DFT results

GaTaF6 in R-3 was studied in hybrid DFT (HSE06), where its calculated least direct gap equals 5.84 eV. Within hybrid DFT (HSE06), ATO-type AlPO4 is found to have a calculated least direct gap of 7.51 eV, a density of 1.87 g/cm³ and an energy above competing phases of 10 meV/atom. Measurements on AlPO4 (berlinite, P3121) find a density of 2.64 g/cm³ (natural crystal). α-Al2S3 was studied in HSEsol, where its calculated least direct gap equals 3.94 eV, its density equals 2.35 g/cm³ and its energy above competing phases equals 42 meV/atom. In the lab, Al2S3 (P61) shows a band gap of 4.1 eV and a density of 2.32 g/cm³ (single crystal). B5C2N5 in Cm was studied in hybrid DFT (HSE06), where its calculated least direct gap equals 2.65 eV. Within hybrid DFT (HSE06), Sr3IrO6 in P21/c is found to have a calculated least direct gap of 2.09 eV. SrGdO2F in Pnma was studied in hybrid DFT (HSE06), where its calculated least direct gap equals 4.79 eV. Bi12RuO20 in I23 was studied in hybrid DFT (HSE06), where its calculated least direct gap equals 2.08 eV. SrHPO4 in P-1 was studied in hybrid DFT (HSE06), where its calculated least direct gap equals 7.26 eV, its density equals 3.61 g/cm³ and its energy above competing phases equals 46 meV/atom. Experimentally, SrHPO4 (phase not stated) has a density of 3.544 g/cm³ (288 K). Within hybrid DFT (HSE06), ordered AgAlSe0.5S1.5 in C2 is found to have a calculated least direct gap of 2.95 eV and a calculated band gap with spin-orbit coupling of 2.93 eV. La2TiO5 in Pnma was studied in hybrid DFT (HSE06), where its calculated least direct gap equals 5.27 eV. Within hybrid DFT (HSE06), LaLuO3 in Pnma is found to have a calculated least direct gap of 6.34 eV. When it is measured, the optical gap is 5.6 eV (perovskite). Within hybrid DFT (HSE06), Rb3MnRh2Hf4O14 in P-1 is found to have a calculated least direct gap of 3.18 eV. Within hybrid DFT (HSE06), Rb2CuNbOTe3 in P2_1/c is found to have a calculated least direct gap of 2.14 eV and a calculated band gap with spin-orbit coupling of 2.05 eV. Sc9Ti3N13 in R3 was studied in hybrid DFT (HSE06), where its calculated least direct gap equals 2.08 eV. Cs7AsTe2 in Cm was studied in hybrid DFT (HSE06), where its calculated least direct gap equals 0.97 eV and its calculated band gap with spin-orbit coupling equals 0.95 eV. CdPtO3 in R-3 was studied in hybrid DFT (HSE06), where its calculated least direct gap equals 3.00 eV.